Compound  Space group  Case  Theory  Remark  Result
CaS(100) (Fm-3m) grown on RuAs2(010) (Pnnm), fit 2  -  -  r²SCAN+rVV10 with HSE06 band edges  -  valence offset (film less substrate) -1.03 eV; conduction offset (film less substrate) 1.37 eV
alumotantite (aluminum tantalate)  -  partner: Ni(111)  a learned potential, on a structure that it relaxed and DFT didn't  -  work of adhesion to Ni(111) by a learned potential, on a structure that it relaxed and DFT didn't 1.33 J/m²; wetting ratio with Ni(111) by a learned potential, on a structure that it relaxed and DFT didn't 0.28; energy of the interface with Ni(111) by a learned potential, on a structure that it relaxed and DFT didn't 2.59 J/m²
AlGaN (18.75% Al)/In0.0625Al0.875Ga0.0625N interface (substrate: Al0.1875Ga0.8125N(0001))  -  -  HSE06+SOC  this method failed a lab check: barrier for holes  hole barrier from the first layer into the second 0.413 eV
Bi12GeO20(100) (I23) grown on Bi4Ge3O12(100) (I-43d), fit 2  -  -  r²SCAN+rVV10 with HSE06 band edges  -  valence offset (film less substrate) 0.459 eV; conduction offset (film less substrate) -0.752 eV
F-43m ZnS(100) on Aem2 Bi2TeO5(100)  -  -  r²SCAN+rVV10  -  work of separation 0.635 J/m²; shortest distance across 2.01 Å; interface dipole 1.16 eV
Fm-3m SrCl2(110) on I-42d AgAlTe2(101)  -  -  r²SCAN+rVV10  -  work of separation 0.382 J/m²; shortest distance across 2.21 Å; interface dipole -1.42 eV
SrGeO3/SrTiO3 interface (substrate: CaTiO3(001))  -  -  a dielectric-dependent hybrid+SOC  this method failed a lab check: barrier for electrons  electron barrier from the first layer into the second 1.26 eV
Cr(110) on ZrO2(100) (polar orthorhombic hafnia structure)  -  -  r²SCAN+rVV10  this method failed a lab check: a work of adhesion's change between two substrates  work of separation 2.20 J/m²; work of adhesion (at most twice the metal's surface energy) 2.20 J/m²; contact angle 107 degrees
In0.6875Ga0.3125As/InAs on In0.75Al0.25As(001)  -  -  HSE06+SOC  -  electron barrier from the first layer into the second -0.0399 eV; hole barrier from the first layer into the second -0.0494 eV; theoretical first layer's gap 0.405 eV; theoretical second layer's gap 0.316 eV
GaSb/AlAsSb (68.75% Sb) interface (substrate: In0.55Ga0.45As(001))  -  -  HSE06+SOC  -  electron barrier from the first layer into the second -0.0225 eV; hole barrier from the first layer into the second 0.704 eV; theoretical first layer's gap 0.650 eV; theoretical second layer's gap 1.33 eV
Nb5Si3(110) (I4/mcm)/BaTe(100) (Fm-3m) interface, fit 2  -  -  r²SCAN+rVV10  this method failed a lab check: work of separation  work of separation 1.38 J/m²
Cd3GeO5  No. 129  -  r2SCAN meta-GGA  -  density 6.63 g/cm³; energy above competing phases 22 meV/atom; cohesive energy 3.84 eV/atom
PbSb2O6(10-11) (P-31m)/SrSb2O6(10-11) (P-31m) interface  -  -  r²SCAN+rVV10  -  work of separation 2.13 J/m²; shortest distance across 2.00 Å; interface dipole 0.231 eV
P21/m ZrS3(001) on R-3m Sr3P2O8(01-12)  -  -  r²SCAN+rVV10  -  work of separation 0.304 J/m²; shortest distance across 3.07 Å; interface dipole -0.0527 eV
V5B6  No. 65  (151)-oriented surface  r2SCAN meta-GGA  -  surface energy 3.5 J/m2
Ge0.875Sn0.125/Si on Si0.03Ge0.97(001)  -  -  HSE06+SOC  -  electron barrier from the first layer into the second -0.686 eV; hole barrier from the first layer into the second 0.792 eV; theoretical second layer's gap 0.486 eV